* 4H-SiC [P63mc], B on C's site next to interstitial F, 4H polytype, charge +2, Cs symmetry: r²SCAN boron–fluorine bond distance in the defect center 1.401 Å, total spin magnetic moment 0 Bohr magnetons